DFT results

Task: estimate the r2SCAN-D4//ωB97X-D3(BJ) result for the product complex of the gas-phase reaction Si(CH3)3(NHSi(CH3)3) + SiF(OH)(OSiH3)2 → Si(CH3)3(OSiF(OSiH3)2) + Si(CH3)3(NH2) (singlet; second reactant: a molecular model of a silanol beside a fluoride; surface modeled: silica) (remark: not checked against measurements).
Answer: enthalpy relative to the separated reactants at 298 K -89.6 kJ/mol